First-principles data

BaSrNbO4 (I4mm); MACE-MPA-0 (machine-learned potential); min. optical phonon freq. at Γ (imag. as negative): 35.51 1/cm
face-centered cubic Co; r²SCAN; total magnetic moment per atom: 1.86 μB/atom; vs experimental value: saturation moment per atom = 1.7 μB (close-packed cubic)